Computed values

Task: estimate the PBE result for the (11-20) surface plane of Al2PAs (R-3m, #166) (16.4 Å thin film).
Answer: work function 4.67 eV

Q: What does PBEsol give for a Ga_Nb center in a sheet of MoNbSe4 (25% Ga-doped)?
A: The work function is 5.43 eV.